DFT results

[DFT-r2SCAN] W replacing Al at the Σ9 (221) symmetric tilt boundary about [1-10] in CsCl-type RuAl, solute on the Al site 1.7 Å away from the interface plane, boundary area of 0.80 nm² per solute atom (remark: not checked against measurements): solute segregation energy, referenced to a substitutional site in bulk RuAl (negative values favour segregation) = 0.39 eV